First-principles data

Sc3GaN in P63/mmc, #194 was studied in DFT (PBEsol), where its formation energy equals -1.12 eV/atom.
V4NiPd in P2/m, #10 was studied in PET-OMat-S (machine-learned potential), where its atomic volume equals 13.2 Å3/atom.
Within SG4, Sc6HfZrCu4 in I4/mmm is found to have an atomic volume of 18.7 Å3/atom.
Within OFR2, Fe3PtN in Pm-3m, #221 is found to have a net magnetization of 1.65 μB per atom. In experiments on it, the saturation moment per atom is 1.58 μB (fcc).
CdHgZn2Te4 in I-4 was studied in DFT-LDA, where its atomic volume equals 30.3 Å3/atom.
Within PBE0, Ca2AuP in R3m, #160 (in the unit cell of Ba2AuP) is found to have a calculated bandgap energy of 2.25 eV.
Within DFT (PBEsol), Ni3Cu in P4/mmm, #123 is found to have an atomic volume of 10.6 Å3/atom.
Within r2SCAN meta-GGA, MnZn3Te4 in P-42m, #111 ((110) in-plane biaxial strain of +0.8%) is found to have a net magnetization of 0.00 μB per atom.
KScTe2 in R-3m, #166 was studied in r²SCAN+D3(BJ)-ATM, where its atomic volume equals 32.0 Å3/atom.
Within rVV10, Ca2CdIBr5 in Cm, #8 (uniaxial [010] strain of +1.2%) is found to have an atomic volume of 32.8 Å3/atom.
NaIrF6 in R-3, #148 (uniaxial [1-100] strain of +3%) was studied in r2SCAN meta-GGA (remark: doubtful: the cells may be in different spin or electronic states, so their differences needn't come from the stated change), where its softest optical mode frequency at q = 0 (negative if unstable) equals 78.17 cm^-1.
Within HSE06 hybrid DFT, Ga5P2As2Sb in Imm2, #44 is found to have a calculated direct gap E_g,dir of 1.312 eV.
Within r2SCAN meta-GGA, AgCu in Pm-3m, #221 (in the unit cell of PdCu) is found to have an average nearest-neighbor distance ⟨d_NN⟩ of 2.580 Å and a ⟨d⟩ from the Ag site to its 8 NNs of 2.580 Å.
Within PET-OMat-S (machine-learned potential), ordered Hg0.75Cd0.25Se in R3m, #160 (in the unit cell of Hg3ZnSe4) (remark: without LO-TO splitting) is found to have a highest Γ-point phonon frequency of 186 cm^-1.
AuInSn2 in P4/mmm was studied in DFT (PBEsol), where its C44 equals 16.46 GPa, its Poisson's ratio from the Hill-averaged bulk and shear moduli equals 0.413, its longitudinal wave velocity of the polycrystalline aggregate equals 2.716 km s⁻¹, its polycrystalline transverse sound velocity equals 1.043 km s⁻¹ and its Debye temperature from elastic constants equals 122.7 K.
Si2GeAl in Cm, #8 was studied in r2SCAN meta-GGA, where its mean density of states in a window of roughly ±0.2 eV centred on E_F equals 0.276 states/eV per atom, its mean Fermi velocity ⟨v_F⟩ equals 9.499 10⁵ m/s, its polarization-averaged intraband plasma energy equals 7.051 eV and its ρ × λ (directional average) equals 11.48 10⁻¹⁶ Ω m².
Within PET-OMat-S (machine-learned potential), Pt2Pd2Mg in Immm, #71 is found to have a bulk modulus K of 166 GPa.
Y3Pt2Ga in P4/mmm was studied in HSE06 hybrid DFT, where its calculated bandgap energy equals 0.00 eV.
L12 Pd3Au was studied in HSE06 hybrid DFT (remark: doubtful), where its mean Fermi velocity ⟨v_F⟩ equals 3.663 10⁵ m/s.
boron monoselenide (BSe) in R-3m, #166 ((0001) in-plane biaxial strain of +0.8%) was studied in r²SCAN+D3(BJ), where its atomic volume equals 16.4 Å3/atom.
Within optB86b-vdW, Zr3Ru3Ir3Al2In in Imm2, #44 is found to have a mean density of states in a window of roughly ±0.4 eV centred on E_F of 0.176 states/eV per atom.
BeZnPb2SbPAs2 in P1, #1 was studied in optB86b-vdW, where its mean density of states in a window of roughly ±0.4 eV centred on E_F equals 0.150 states/eV per atom.
Within DFT (PBEsol), Mg4TiSiO8 in F-43m, #216 is found to have a formation energy of -2.93 eV/atom.
FePtSi2 in P4/mmm, #123 was studied in PBEsol+DMFT, where its largest persistent d-electron local moment in the paramagnet equals 1.112 Bohr magnetons and its max. instantaneous d moment equals 1.889 Bohr magnetons.
Within r2SCAN meta-GGA, MgZn2O3 in I4/mmm, #139 (under 1.5 GPa) is found to have an atomic volume of 9.5 Å3/atom.
K2Li2SeTe in P4mm, #99 was studied in DFT (PBEsol), where its formation energy equals -1.13 eV/atom.
Within r²SCAN+D4, Cs2Ba2AsSb in P4mm (at 0.5 GPa) is found to have a calculated bandgap energy of 1.45 eV.
Within r²SCAN+D4, In5Ga2Sb7 in R3m, #160 is found to have a formation energy of -0.20 eV/atom.
CrCo2In in Fm-3m was studied in r²SCAN+rVV10, where its formation energy equals 0.21 eV/atom.
Within HSE06 hybrid DFT, Cd2Cu4S3Se3 in P3m1, #156 is found to have a calculated bandgap energy of 0.00 eV.
Gd3GaC in Pm-3m, #221 was studied in MACE-MPA-0 (machine-learned potential), where its atomic volume equals 23.6 Å3/atom.
Within r2SCAN meta-GGA, Ba5In in P4/mmm, #123 ((100) in-plane biaxial strain of -1.2%) is found to have a mean density of states in a window of roughly ±0.2 eV centred on E_F of 1.429 states/eV per atom, a strain energy per atom of 1.344 meV per atom and a half-trace of the in-plane stress tensor (compression negative) of -0.303 GPa.